Crystal	Space group	Case	Theory	Remark	Volume [Å³/atom]
Pd2AgCu2In	P-6m2	-	PET-OMat-S (machine-learned potential)	-	15.6
tetragonal ordered AlSb₀.₅P₀.₅	I-42d	-	GGA-PBEsol	-	25.7
AgNi2SbTe4	I-42m	-	SevenNet-l3i5 (machine-learned potential)	-	28.2
orthorhombic F	Cmce	-	PET-MAD-S 1.6+D3(BJ) (machine-learned potential)	doubtful: it relaxed to a cell whose proportions differ from the given one's by over 8%	14.5
trigonal Bi₄As₂Se₃	P-3m1	uniaxial strain ∥ [1-100]: +1.5%	r²SCAN+D3(BJ)	-	28.1
3R-NbS₂	R3m	pressurized to 4 GPa	LDA	-	16.9
monoclinic Ti-Mo-Al compound Ti₃MoAl₈	Cm	-	GGA-PBEsol	-	15.4
tetragonal Pt-Au compound Pt₅Au	P4/mmm	-	HSE	-	15.5